At the r2SCAN level, Cl on O's site in amorphous Ga-Zn oxide (Ga:Zn = 2:1) (at an O site originally bonded to Ga at 1.82 Å, Ga at 1.84 Å, Zn at 1.95 Å) (remark: a learned potential made the glass; not checked against measurements; one site in one model) shows a V_O filling energy per ½Cl2 (charge 0 vacant, +1 occupied, ε_F at the CBM, negative if energy is released) of -1.57 eV and a V_O filling energy per ½Cl2 (charge +2 vacant, +1 occupied, ε_F at the CBM, negative if energy is released) of -2.25 eV.
According to DD-PBE0, Cl_O in amorphous In-Ga-Zn-O (In:Ga:Zn = 3:1:1) (oxygen position formerly bound to one gallium (1.83 Å) and two indium atoms (2.07, 2.20 Å)) (remark: a learned potential made the glass; not checked against measurements; one site in one model; includes a lasting rearrangement of the glass) has a V_O filling energy per ½Cl2 (charge 0 vacant, +1 occupied, ε_F at the CBM, negative if energy is released) of -1.83 eV and a V_O filling energy per ½Cl2 (charge +2 vacant, +1 occupied, ε_F at the CBM, negative if energy is released) of -2.66 eV.
According to HSE06, the F-for-O substitution in amorphous In-Ga oxide with 1 In to every 5 Ga (Ga–O bond distances of 1.84, 1.90 and 1.98 Å at this oxygen site before the defect is introduced) (remark: a learned potential made the glass; not checked against measurements; one site in one model) has a V_O filling energy per ½F2 (charge +2 vacant, +1 occupied, ε_F at the CBM, negative if energy is released) of -3.66 eV.
At the HSE06 level, Cl_O in amorphous In-Ga-Zn-O (In:Ga:Zn = 5:1:3) (oxygen position formerly bound to one zinc (1.99 Å) and two indium atoms (2.05, 2.09 Å)) (remark: a learned potential made the glass; not checked against measurements; one site in one model; includes a lasting rearrangement of the glass) shows a V_O filling energy per ½Cl2 (charge 0 vacant, +1 occupied, ε_F at the CBM, negative if energy is released) of -2.09 eV and a V_O filling energy per ½Cl2 (charge +2 vacant, +1 occupied, ε_F at the CBM, negative if energy is released) of -2.13 eV.
According to HSE06 (relaxed in HSE06), N_O in amorphous In-Ga-Zn-O (In:Ga:Zn = 4:1:1) (O site originally coordinated by four In atoms at 2.05, 2.18, 2.26 and 2.46 Å) (remark: a learned potential made the glass; not checked against measurements, and a related check on crystals missed; one site in one model) has a V_O filling energy per ½N2 (charge +2 vacant, -1 occupied, ε_F at the CBM, negative if energy is released) of 2.47 eV.
According to HISS, the F-for-O substitution in amorphous Ga-Zn oxide with 1 Ga to every 5 Zn (O site originally coordinated by four Zn atoms at 1.93, 1.95, 1.95 and 2.02 Å) (remark: a learned potential made the glass; not checked against measurements; one site in one model) has a V_O filling energy per ½F2 (charge +2 vacant, +1 occupied, ε_F at the CBM, negative if energy is released) of -6.40 eV.